Simulation summary

- cubic Laves phase HfNi2, Pd_Ni, substitution level 1/16: RPBE (remark: doubtful: it includes the strain energy of another functional's geometry) energy of substitution 0.01 eV
- Cd2HgZnTe4 in P3m1, As substituting for Te (next to 3 Hg and 1 Zn), 1 in 16: SevenNet-l3i5 (machine-learned potential) energy of substitution 0.57 eV
- W2SSe3 in P-6m2, I substituting for Se (site 3 of 3), 1 in 18: DFT (LDA) (remark: doubtful: it includes the strain energy of another functional's geometry) energy of substitution 1.56 eV
- HfSe2 in P-3m1, Br substituting for Se, under -3% of biaxial strain in the (0001) plane, 1 in 18: PBE+D3(BJ) energy of substitution -0.38 eV
- iridium monosilicide in P213, Fe_Ir, substitution level 1/16: MACE-MPA-0+D3(BJ) (machine-learned potential) energy of substitution 0.20 eV
- NaAlSi in P4/nmm, Ga_Al, substitution level 1/8: PET-OMAD-S (machine-learned potential) energy of substitution 0.18 eV
- HfSnSi2O8 in Cmm2, Cl substituting for O (site 4 of 4), 1 in 16: MACE-MPA-0+D3(BJ) (machine-learned potential) energy of substitution 3.70 eV
- cubic SrTiO3 in Pm-3m, Ga substituting for Ti, 1 in 7: DFT-PBEsol energy of substitution 5.72 eV